Calculations on the surface reaction HCOOH(ad) → CHOH(ad) + O(ad) on ethylbenzene-modified Ru(0001) (1.3 molecules nm⁻²) (1.59 nm² cell, PhEt: ethylbenzene) with rev-vdW-DF2 (remark: this method missed its lab check on clean surfaces' barriers; any barrier to entering the layer is left out) yield an energy of the transition state relative to the gas-phase reactant of -0.24 eV.